Formula	System	Method	Remark	Lower limit of log10 of the uptake rate on Ru(0001) over that on SiO2 (150 °C)	Lower limit of log10 of the uptake rate on Ru(0001) over that on SiO2 (250 °C)	Lower limit of log10 of the uptake rate on Ru(0001) over that on SiO2 (350 °C)	Upper limit of log10 of the uptake rate on Ru(0001) over that on SiO2 (150 °C)	Upper limit of log10 of the uptake rate on Ru(0001) over that on SiO2 (250 °C)	Upper limit of log10 of the uptake rate on Ru(0001) over that on SiO2 (350 °C)
bare Ru(0001) as against amorphous SiO2 with 4.1 × 10¹⁴ OH/cm²	initial uptake of (1-ethyl-1,4-cyclohexadiene)(ethylbenzene)ruthenium after the inhibitor trimethoxy(propyl)silane (100 Pa; a full layer wherever it stays), at 10 Pa precursor	transition-state theory on rev-vdW-DF2//r2SCAN+rVV10 (no better than guessing on published processes)	this method missed its lab check on sticking probabilities; first steps on ideal surfaces, not a film's selectivity; one patch of a glass that a learned potential made; the limits are for a further step that takes 1 s or no time; the reference surface relaxed to a lower form; the slab has a lower form; this approach missed its lab check on selectivity; uptake on Ru(0001) is rough; uptake on SiO2 is rough	-28.9	-23.0	-19.0	-22.7	-15.2	-11.8